First-principles data

| formula | symmetry | method | remark | energy of mixing from WIr and WRu in the Pmma structure [meV/atom] |
|---|---|---|---|---|
| W2RuIr | C2/m | LDA | doubtful: it includes the strain energy of another functional's geometry | -7.629 |